First-principles data

1. Sr2Cu4AlSi in P-3m1: r²SCAN (remark: metallic, and in good metals electrons carry most of the heat) bulk modulus divided by modulus of rigidity 2.02, v_l 4.64 km s⁻¹, transverse sound velocity 2.53 km s⁻¹, v_m 2.82 km s⁻¹, Debye temperature T_D 308 K, minimum lattice contribution to the thermal conductivity 0.73 W m-1 K-1
2. Ti₂CrAu in P4/mmm: r²SCAN average QTAIM atomic volume of Ti 10.9 Å^3, average QTAIM atomic volume of Cr 16.7 Å^3, average QTAIM atomic volume of Au 23.1 Å^3
3. Zr₄Co₃In₁₆ in P4/mmm: r²SCAN formation energy per atom -0.12 eV per atom
4. Ba2Mg6ZnIn in R-3m: r²SCAN worst-axis ρ_0λ 58.1 ×10⁻¹⁶ Ω m²
5. Ca₂Y₂Pt₃ in R3̄m: r²SCAN lightness (L*) 78, color coordinate a* -6, CIELAB b* (+ yellow, − blue) 3, C* 7
6. Ca₂LaTaN₄ in Pmn2₁: r²SCAN incompressibility 93 GPa
7. C30H40S8 in P-1: r2SCAN+rVV10 ΔE(VB1–VB2) 0.22 eV
8. fresnoite-type Na₂VO(P₂O₇): r2SCAN+U antiferromagnetic transition temperature 1.3 K, mean-field transition temperature T_MF 2.9 K, Weiss temperature -3.5 K, magnon bandwidth 1.5 meV, maximum spin-wave velocity 0.94 km s⁻¹, slowest magnon speed 0.07 km s⁻¹
9. CrB-type NdPt: r²SCAN (remark: 4f levels left out) calculated VBM–CBM gap 0.00 eV
10. Eu(HF)(BF4)2F in P21/m: r²SCAN Eu 5d orbital occupancy per atom 0.9, Eu 5d-band center vs. VBM (occupied states) -3.54 eV, Eu 4f orbital occupancy per atom 6.1, Eu 4f-band center vs. VBM (occupied states) -0.65 eV, B 2p orbital occupancy per atom 0.8, B 2p-band center vs. VBM (occupied states) -5.25 eV
11. SrCa₂MnCl₈ in P2/m: r2SCAN+U+rVV10 d_NN(Mn–Cl) 2.54 Å, d_NN(Ca–Cl) 2.73 Å, d_NN(Sr–Cl) 2.84 Å
12. Ba₂SrCu₃O₆ in P4/mmm: r2SCAN+U total magnetic moment per atom 0.00 μB per atom